Relaxed structures from a DFT study of a free-standing 0.47 nm diameter [100] nanowire of Ni2Si (Pnma); 8 atoms per repeat

They can include metastable forms, forms that only their symmetry keeps from distorting, and reference structures, such as a clean host or a free molecule. Many lattices were held, and may come from another functional.

A wire (5 Ni and 3 Si atoms), relaxed in PBEsol:
8
Lattice="4.9354 0 0 0 14.7 0 0 -7.35 12.7306" pbc="T F F"
Si 1.859 3.675 5.17
Ni 4.248 3.675 5.184
Ni 0.871 2.058 6.32
Ni 0.871 5.292 6.32
Si 3.33 2.002 6.434
Si 3.33 5.348 6.434
Ni 2.15 3.675 7.524
Ni 4.542 3.675 7.535

A wire (5 Ni and 3 Si atoms), relaxed in r2SCAN:
8
Lattice="4.9354 0 0 0 14.7 0 0 -7.35 12.7306" pbc="T F F"
Si 1.849 3.675 5.206
Ni 4.232 3.675 5.199
Ni 0.879 2.014 6.313
Ni 0.879 5.336 6.312
Si 3.323 1.99 6.438
Si 3.323 5.36 6.438
Ni 2.148 3.675 7.502
Ni 4.568 3.675 7.515

A wire (5 Ni and 3 Si atoms, net moment 3.1 μB), relaxed in r2SCAN:
8
Lattice="4.9354 0 0 0 14.7 0 0 -7.35 12.7306" pbc="T F F"
Si 1.844 3.675 5.148
Ni 4.245 3.675 5.16
Ni 0.873 2.034 6.328
Ni 0.873 5.316 6.327
Si 3.322 2.027 6.436
Si 3.322 5.323 6.435
Ni 2.143 3.675 7.532
Ni 4.579 3.675 7.555
